Simulation summary

At the DFT-HSE06 level, a vacancy on the Ge site near the interface of SiO2 and relaxed Si0.25Ge0.75 (001) (9.0 Å into the Si0.25Ge0.75 from interface 2, at a site bonded to 3 Ge + 1 Si) (remark: one site in one model; one charge is only metastable; not converged with the cell's size; this method missed its lab check) shows a vertical level above valence band of Si0.25Ge0.75 (charge -2 to -3) of 1.05 eV, a relaxation energy after the vertical transition (charge -2 to -3) of 0.18 eV, a vertical level above valence band of Si0.25Ge0.75 (charge -3 to -2) of 0.76 eV, a relaxation energy after the vertical transition (charge -3 to -2) of 0.11 eV and a mass-weighted displacement ΔQ between the charge states (-2/-3) of 3.2 amu^½ Å.